Formula & Space group & Functional & Result \\
\hline
orthorhombic PuI2Cl & Immm, no. 71 & r²SCAN+rVV10 & hole effective mass along b 5.0 mₑ; hole effective mass along a 19 mₑ \\
FeGa2F9 & P-3m1 & r²SCAN+U & formation energy per atom -2.8 eV per atom \\
Sc5Co2As & I4/mcm & r2SCAN & mean Bader charge on scandium atoms 1.30 e; mean Bader charge on cobalt atoms -2.12 e; mean Bader charge on arsenic atoms -2.27 e \\
monoclinic Rb2LiNp2S6 & C2/m, no. 12 & r²SCAN+rVV10 & maximum integrated spin magnetization within an atomic sphere 2.64 Bohr magnetons \\